First-principles data

compound & case & theory & remark & result \\
\hline
otherwise hydrogen-saturated 2×1 silicon (001) surface & band of the symmetric Si-H stretch of SiH3 bonded to Ge (one mode per cell) at the reacting site after the step SiH3Cl(g) → SiH3* + Cl* (at the two atoms of one dimer (bare Ge and bare Ge)), 2.4 nm² surface cell & rev-vdW-DF2 & the product may have lower forms & mean bond length ⟨r⟩ of the stretching bonds 1.496 angstrom \\
(0001) surface of β-Si3N4 bearing 6.0 NH2 and 6.0 NH per square nanometer & band of the Si-C stretch of CH3 bonded to Si (mixed with the skeletal bend at Si bonded to C and three N; rock of CH3 bonded to Si; the lower in wavenumber of 2 such; one mode per cell) at the reacting site after the step N-H* + SiMe2(NMe2)2 → N-SiMe(NMe2)2* + CH4, 1.5 nm² surface cell & rev-vdW-DF2 & the product may have lower forms & mean bond length ⟨r⟩ of the stretching bonds 1.881 angstrom \\
(101) surface of α-cristobalite SiO2 with 4.9 Q³ silanols/nm² & band of the Si-O stretch of OH bonded to Si (mixed with the bend of CH bonded to two C and Hf; motion of the slab's own bonds; the lower in wavenumber of 2 such; 2 modes per cell) at the reacting site after the step O-H* + HfCp(NMe2)3 → O-Hf(C5H5)(NMe2)2* + HNMe2, 1.6 nm² surface cell & r2SCAN+rVV10 & the product may have lower forms & mean bond length ⟨r⟩ of the stretching bonds 1.630 angstrom; Cartesian force constant of the bonded pair projected onto the bond axis 25.9 eV/Å²; relative contribution of the named vibration to the band 49 % \\
AlN(10-10), with one NH2 on each top Al and one H on each top N & band of the N-H stretch of weakly hydrogen-bonded NH bonded to Al and Si (one mode per cell) at the reacting site after the step N-H* + SiMe3(NMe2) → N-SiMe3* + HNMe2, 0.9 nm² cell & GGA-PBEsol & the product may have lower forms & mean bond length ⟨r⟩ of the stretching bonds 1.037 angstrom \\
hydroxylated α-Al2O3(0001) slab bearing 15.3 bridging OH per square nanometer of surface & band of the O-H stretch of hydrogen-bonded OH bonded to two Al (the 3rd highest in wavenumber of 4 such; one mode per cell) at the reacting site before the step O-H* + O-MoF5* → (O)2MoF4* + HF (earlier: MoF6 binds at O-H and loses F as HF), 1.4 nm² surface cell & r2SCAN+rVV10 & - & mean bond length ⟨r⟩ of the stretching bonds 0.967 angstrom; Cartesian force constant of the bonded pair projected onto the bond axis 46.2 eV/Å²; d_HB(H···O) 1.97 angstrom \\
HfO2(-111) (monoclinic, hydroxylated, terminal OH 2.3/nm², bridging OH 2.3/nm²) & band of the symmetric C-H stretch of CH3 bonded to C (one mode per cell) at the reacting site after the step O-H* + ZnEt2 → O-ZnEt* + C2H6, 1.3 nm² surface cell & r2SCAN+rVV10 & the product may have lower forms & mean bond length ⟨r⟩ of the stretching bonds 1.098 angstrom; Cartesian force constant of the bonded pair projected onto the bond axis 28.5 eV/Å² \\
(2×1)-reconstructed Ge(100) surface with each dimer atom capped by a single H & band of the antisymmetric C-H stretch of CH3 bonded to C (6 modes per cell) at the reacting site after the step Ge-H* + Hf(NEtMe)4 → Ge-Hf(NEtMe)3* + HNEtMe, 1.3 nm² surface cell & r2SCAN+rVV10 & the product may have lower forms & mean bond length ⟨r⟩ of the stretching bonds 1.093 angstrom; Cartesian force constant of the bonded pair projected onto the bond axis 29.8 eV/Å² \\